Zn₃FeC₄ in #71, at 4 GPa by GGA-PBEsol → a 3.440 Å, lattice parameter b 4.264 Å, c 10.44 Å, density 6.506 g/cm3, mean nearest-neighbour distance 1.753 Å, minimum distance from Zn to its nearest neighbors 2.163 Å